PET-OMat-S (machine-learned potential) run on In2BSb3 [Imm2] (remark: without LO-TO splitting) finished: top zone-centre optical mode = 511 cm-1
HSE03 run on As1 Nb3 P2 [C2, No. 5] finished: calculated band-gap energy = 0.00 eV